With r2SCAN-D4//ωB97X-D3(BJ), we obtain for gaseous Co(EtCp)2 (name: bis(ethylcyclopentadienyl)cobalt) (remark: the double hybrid and the other functionals disagree) an IP_vert of 5.19 eV and an IE_ad of 4.96 eV.